Calculated properties

AsCaFMgO4 (C2/c) / DFT-r2SCAN / calculated electronic band gap: 5.11 eV